Calculated properties

VPtNi in P-6m2 / PET-OMat-S (machine-learned potential) / ΔE_f: -0.3 eV per atom